LAK gives L12 Co3Ti (biaxial ε∥ = -2.4%, (110) plane) (remark: doubtful) a net magnetic moment μ of 0.70 μ_B/atom.
LDA+SOC predicts that PdS2V (P-6m2) has an average DOS within approximately ±0.2 eV of the Fermi level of 0.511 states/eV per atom and an average electron speed at the Fermi level of 3.305 10⁵ m/s.
PBEsol predicts that CaGaRh2Si (I4mm) (P = 10 GPa) has a mean atomic volume of 15.9 Å³/atom.
HSE06 predicts that NiSiSn2Sr (I4mm) has a lowest q = 0 optical phonon frequency ν_opt (minus sign if imaginary) of 99.86 cm^-1.